crystal; space group; theory; Fe 3d partial density of states at the Fermi level per eV per Fe atom; Al 3p partial density of states at the Fermi level per eV per Al atom
FeBe4Al; F-43m; r²SCAN; 0.92; 0.12